DFT results

crystal; space group; case; functional; remark; result
Mo5As4; I4/m, #87; r2SCAN structure; hybrid DFT (HSE06); -; "a-axis ρ₀λ figure of merit in the constant-mean-free-path approximation 41.7 ×10⁻¹⁶ Ω m²; ρ₀λ product along c (constant mean free path approximation) 9.48 ×10⁻¹⁶ Ω m²; resistivity × mean free path (constant MFP, based on direction-averaged conductivity) 19.6 ×10⁻¹⁶ Ω m²"
YNi4B; P6/mmm, #191; r2SCAN structure; LAK; -; "a-axis ρ₀λ figure of merit in the constant-mean-free-path approximation 24.3 ×10⁻¹⁶ Ω m²; ρ₀λ product along c (constant mean free path approximation) 9.29 ×10⁻¹⁶ Ω m²; resistivity × mean free path (constant MFP, based on direction-averaged conductivity) 15.8 ×10⁻¹⁶ Ω m²"
hexagonal close-packed Os; -; r2SCAN structure; LAK; -; "a-axis ρ₀λ figure of merit in the constant-mean-free-path approximation 6.82 ×10⁻¹⁶ Ω m²; ρ₀λ product along c (constant mean free path approximation) 4.40 ×10⁻¹⁶ Ω m²; resistivity × mean free path (constant MFP, based on direction-averaged conductivity) 5.76 ×10⁻¹⁶ Ω m²"
B2 TiRh; Pm-3m; -; r²SCAN + spin-orbit coupling; "not checked against measurements; the phonons aren't converged; the lattice has imaginary phonons at 295 K in one or more functionals"; ρ₀ × λ, isotropic constant electron mean free path 5.50 ×10⁻¹⁶ Ω m²
SrNi5P3; Cmcm, #63; r2SCAN structure, axes a < c < b; DFT (PBEsol); -; "a-axis ρ₀λ figure of merit in the constant-mean-free-path approximation 15.3 ×10⁻¹⁶ Ω m²; product of bulk resistivity and electron mean free path for current along b, with constant mean free path 29.1 ×10⁻¹⁶ Ω m²; ρ₀λ product along c (constant mean free path approximation) 23.2 ×10⁻¹⁶ Ω m²; resistivity × mean free path (constant MFP, based on direction-averaged conductivity) 21.0 ×10⁻¹⁶ Ω m²"
ZrNiH3; Cmcm; r2SCAN structure, axes a < c < b; r²SCAN + spin-orbit coupling; -; "a-axis ρ₀λ figure of merit in the constant-mean-free-path approximation 11.9 ×10⁻¹⁶ Ω m²; product of bulk resistivity and electron mean free path for current along b, with constant mean free path 18.1 ×10⁻¹⁶ Ω m²; ρ₀λ product along c (constant mean free path approximation) 14.4 ×10⁻¹⁶ Ω m²; resistivity × mean free path (constant MFP, based on direction-averaged conductivity) 14.4 ×10⁻¹⁶ Ω m²"
ScZn12; I4/mmm; r2SCAN structure; DFT (r2SCAN); -; "a-axis ρ₀λ figure of merit in the constant-mean-free-path approximation 19.8 ×10⁻¹⁶ Ω m²; ρ₀λ product along c (constant mean free path approximation) 10.9 ×10⁻¹⁶ Ω m²; resistivity × mean free path (constant MFP, based on direction-averaged conductivity) 15.5 ×10⁻¹⁶ Ω m²"